{"formula": "hexagonal ScAuIn(11-20) slab", "sg": "P-6m2", "case": "4.7 Å thick layer", "xc": "r²SCAN", "average nearest-neighbor distance ⟨dNN⟩ [Å]": 2.856, "film thickness t from the outermost nuclear positions [Å]": 3.201, "shortest interatomic contact [Å]": 2.855}
{"formula": "tetragonal Ir3InAl2(1 1 0) slab", "sg": "P4/mmm", "case": "4.2 Å thick layer", "xc": "r²SCAN", "average nearest-neighbor distance ⟨dNN⟩ [Å]": 2.597, "film thickness t from the outermost nuclear positions [Å]": 2.555, "shortest interatomic contact [Å]": 2.538}
{"formula": "CuSn2", "case": "(001) film, about 12 Å thick, with Al for the outermost Sn", "xc": "GGA-PBEsol", "average nearest-neighbor distance ⟨dNN⟩ [Å]": 2.624, "thickness excluding van der Waals radii [Å]": 9.107, "dNN between a substituted site and the rest of the film [Å]": 2.485}
{"formula": "tetragonal Pt2Au(1 0 0) slab", "sg": "I4/mmm", "case": "5.6 Å thick layer", "xc": "GGA-PBEsol", "average nearest-neighbor distance ⟨dNN⟩ [Å]": 2.683, "film thickness t from the outermost nuclear positions [Å]": 4.045, "shortest interatomic contact [Å]": 2.655}
{"formula": "Sc3AsS2", "sg": "P-3m1", "case": "(10-10) surface, 6.4 Å film", "xc": "r²SCAN", "average nearest-neighbor distance ⟨dNN⟩ [Å]": 2.505, "film thickness t from the outermost nuclear positions [Å]": 5.344, "shortest interatomic contact [Å]": 2.455}
{"formula": "rhombohedral Ru4Co(10-11) slab", "sg": "R-3m", "case": "9.1 Å thick layer", "xc": "GGA-PBEsol", "average nearest-neighbor distance ⟨dNN⟩ [Å]": 2.526, "film thickness t from the outermost nuclear positions [Å]": 8.256, "shortest interatomic contact [Å]": 2.469}
{"formula": "orthorhombic Pd3NiZn2(0 1 0) slab", "sg": "Cmmm", "case": "6.3 Å thick layer", "xc": "GGA-PBEsol", "average nearest-neighbor distance ⟨dNN⟩ [Å]": 2.548, "film thickness t from the outermost nuclear positions [Å]": 4.435, "shortest interatomic contact [Å]": 2.527}
{"formula": "trigonal AgMnSe2(11-20) slab", "sg": "P-3m1", "case": "7.5 Å thick layer", "xc": "r²SCAN", "average nearest-neighbor distance ⟨dNN⟩ [Å]": 2.513, "film thickness t from the outermost nuclear positions [Å]": 6.233, "shortest interatomic contact [Å]": 2.433}
{"formula": "tetragonal BaAgSn(1 0 0) slab", "sg": "P4/nmm", "case": "4.9 Å thick layer", "xc": "r²SCAN", "average nearest-neighbor distance ⟨dNN⟩ [Å]": 2.963, "film thickness t from the outermost nuclear positions [Å]": 2.653, "shortest interatomic contact [Å]": 2.770}
{"formula": "orthorhombic PbSn2S2Se(1 1 0) slab", "sg": "Cmc21", "case": "5.7 Å thick layer", "xc": "HSE", "average nearest-neighbor distance ⟨dNN⟩ [Å]": 2.626, "film thickness t from the outermost nuclear positions [Å]": 4.230, "shortest interatomic contact [Å]": 2.546}
{"formula": "tetragonal AgTlI2(1 0 1) slab", "sg": "I4/mcm", "case": "11.1 Å thick layer", "xc": "HSE", "average nearest-neighbor distance ⟨dNN⟩ [Å]": 2.960, "film thickness t from the outermost nuclear positions [Å]": 9.712, "shortest interatomic contact [Å]": 2.726}
{"formula": "Cu2SiTe3", "sg": "Cc", "case": "(010) surface, 12.5 Å film", "xc": "GGA-PBEsol", "average nearest-neighbor distance ⟨dNN⟩ [Å]": 2.513, "film thickness t from the outermost nuclear positions [Å]": 10.54, "shortest interatomic contact [Å]": 2.471}
{"formula": "pyrite-type magnesium ditelluride(1 1 0) slab", "case": "5.0 Å thick layer", "xc": "r²SCAN", "average nearest-neighbor distance ⟨dNN⟩ [Å]": 2.786, "film thickness t from the outermost nuclear positions [Å]": 5.041, "shortest interatomic contact [Å]": 2.778}
{"formula": "tetragonal Ni3GeSe4(1 0 0) slab", "sg": "I-42m", "case": "10.7 Å thick layer", "xc": "r²SCAN", "average nearest-neighbor distance ⟨dNN⟩ [Å]": 2.298, "film thickness t from the outermost nuclear positions [Å]": 10.37, "shortest interatomic contact [Å]": 2.256}
{"formula": "RbSrCl2Br", "sg": "P4/mbm", "case": "(101) surface, 7.0 Å film", "xc": "HSE", "average nearest-neighbor distance ⟨dNN⟩ [Å]": 2.950, "film thickness t from the outermost nuclear positions [Å]": 6.339, "shortest interatomic contact [Å]": 2.773}
{"formula": "YScCu", "sg": "P4/nmm", "case": "(101) surface, 11.1 Å film", "xc": "r²SCAN", "average nearest-neighbor distance ⟨dNN⟩ [Å]": 2.680, "film thickness t from the outermost nuclear positions [Å]": 9.455, "shortest interatomic contact [Å]": 2.564}
{"formula": "tetragonal Nb4CrN5(0 0 1) slab", "sg": "I4/m", "case": "6.5 Å thick layer", "xc": "r²SCAN", "average nearest-neighbor distance ⟨dNN⟩ [Å]": 2.114, "film thickness t from the outermost nuclear positions [Å]": 4.540, "shortest interatomic contact [Å]": 2.015}
{"formula": "Sc3NiAl3Si2", "case": "(10-10)-oriented slab, ~11 Å thick, indexed on the ordered crystal's axes, outermost Sc replaced by Mg", "xc": "GGA-PBEsol", "average nearest-neighbor distance ⟨dNN⟩ [Å]": 2.570, "thickness excluding van der Waals radii [Å]": 10.06, "dNN between a substituted site and the rest of the film [Å]": 2.641}
{"formula": "monoclinic strontium pyrophosphate (Sr2P2O7)", "sg": "C2/m", "case": "(1 1 0) slab, 11.4 Å thick layer", "xc": "HSE", "average nearest-neighbor distance ⟨dNN⟩ [Å]": 1.693, "film thickness t from the outermost nuclear positions [Å]": 9.438, "shortest interatomic contact [Å]": 1.509}
{"formula": "orthorhombic Mg2YIn3(1 0 0) slab", "sg": "Cmmm", "case": "4.5 Å thick layer", "xc": "r²SCAN", "average nearest-neighbor distance ⟨dNN⟩ [Å]": 3.089, "film thickness t from the outermost nuclear positions [Å]": 2.295, "shortest interatomic contact [Å]": 3.006}
{"formula": "tetragonal V2CoNi2Si4(1 0 0) slab", "sg": "I4mm", "case": "3.8 Å thick layer", "xc": "GGA-PBEsol", "average nearest-neighbor distance ⟨dNN⟩ [Å]": 2.198, "film thickness t from the outermost nuclear positions [Å]": 2.172, "shortest interatomic contact [Å]": 2.039}
{"formula": "Cr2AlB2 MAB phase(1 0 0) slab", "case": "7.3 Å thick layer", "xc": "GGA-PBEsol", "average nearest-neighbor distance ⟨dNN⟩ [Å]": 2.001, "film thickness t from the outermost nuclear positions [Å]": 5.833, "shortest interatomic contact [Å]": 1.722}
{"formula": "tetragonal Ta2NbO6(0 0 1) slab", "sg": "P42/mnm", "case": "13.0 Å thick layer", "xc": "r²SCAN", "average nearest-neighbor distance ⟨dNN⟩ [Å]": 1.979, "film thickness t from the outermost nuclear positions [Å]": 11.74, "shortest interatomic contact [Å]": 1.937}
{"formula": "tetragonal Ca2ZnN2(1 0 0) slab", "sg": "I4/mmm", "case": "7.1 Å thick layer", "xc": "r²SCAN", "average nearest-neighbor distance ⟨dNN⟩ [Å]": 1.991, "film thickness t from the outermost nuclear positions [Å]": 5.409, "shortest interatomic contact [Å]": 1.807}
{"formula": "monoclinic Bi3InSe6(0 1 0) slab", "sg": "P21/m", "case": "6.2 Å thick layer", "xc": "GGA-PBEsol", "average nearest-neighbor distance ⟨dNN⟩ [Å]": 2.649, "film thickness t from the outermost nuclear positions [Å]": 7.416, "shortest interatomic contact [Å]": 2.550}
{"formula": "VPd", "case": "(001)-oriented slab, thickness ≈ 12 Å, Ag substituted for the outermost Pd", "xc": "GGA-PBEsol", "average nearest-neighbor distance ⟨dNN⟩ [Å]": 2.601, "thickness excluding van der Waals radii [Å]": 10.64, "dNN between a substituted site and the rest of the film [Å]": 2.772}
{"formula": "rhombohedral Pd2NiAu(11-20) slab", "sg": "R-3m", "case": "5.5 Å thick layer", "xc": "r²SCAN", "average nearest-neighbor distance ⟨dNN⟩ [Å]": 2.518, "film thickness t from the outermost nuclear positions [Å]": 4.234, "shortest interatomic contact [Å]": 2.336}
{"formula": "trigonal MgBe2P2(11-20) slab", "sg": "P-3m1", "case": "5.4 Å thick layer", "xc": "HSE", "average nearest-neighbor distance ⟨dNN⟩ [Å]": 2.230, "film thickness t from the outermost nuclear positions [Å]": 3.852, "shortest interatomic contact [Å]": 2.108}
{"formula": "tetragonal La3Ag2Zn(1 1 0) slab", "sg": "P4/mmm", "case": "10.6 Å thick layer", "xc": "r²SCAN", "average nearest-neighbor distance ⟨dNN⟩ [Å]": 3.141, "film thickness t from the outermost nuclear positions [Å]": 8.193, "shortest interatomic contact [Å]": 3.112}
{"formula": "rhombohedral Ag2ZrCl6(0001) slab", "sg": "R-3", "case": "5.8 Å thick layer", "xc": "HSE", "average nearest-neighbor distance ⟨dNN⟩ [Å]": 2.530, "film thickness t from the outermost nuclear positions [Å]": 2.854, "shortest interatomic contact [Å]": 2.480}
{"formula": "YTaGe", "sg": "P4/nmm", "case": "(100) surface, 6.0 Å film", "xc": "r²SCAN", "average nearest-neighbor distance ⟨dNN⟩ [Å]": 2.815, "film thickness t from the outermost nuclear positions [Å]": 4.199, "shortest interatomic contact [Å]": 2.738}
{"formula": "monoclinic V2CdCl6", "sg": "C2/m", "case": "freestanding sheet, 1-layer-thick film", "xc": "r²SCAN+rVV10", "remark": "not the ground state", "average nearest-neighbor distance ⟨dNN⟩ [Å]": 2.504, "thickness excluding van der Waals radii [Å]": 2.864, "lattice parameter a [Å]": 3.672, "length of lattice vector b [Å]": 19.21}